- IrGaGe (Cm): PBEsol with the coupling to phonons Sommerfeld coefficient γ 4.20 mJ/(mol K²)